Computed values

Calculations on Sr2MgPt4Si3 (P-4m2) with DFT-r2SCAN yield a number of electrons in occupied 5d states per Pt atom of 9.2, an EF-referenced center of mass of the occupied Pt 5d partial DOS of -3.89 eV, a number of electrons in occupied 3p states per Si atom of 3.1 and an EF-referenced center of mass of the occupied Si 3p partial DOS of -3.72 eV.
With r2SCAN+U, we obtain for tetragonal CaMn(SeO₄)₂ (I4̄m2, No. 119) a number of electrons in occupied 3d states per Mn atom of 5.1, a mean energy of the filled manganese 3d states measured from the valence band edge of -1.45 eV, a number of electrons in occupied 4p states per Se atom of 1.4, a mean energy of the filled selenium 4p states measured from the valence band edge of -5.56 eV, a number of electrons in occupied 2p states per O atom of 5.0 and a mean energy of the filled oxygen 2p states measured from the valence band edge of -2.37 eV.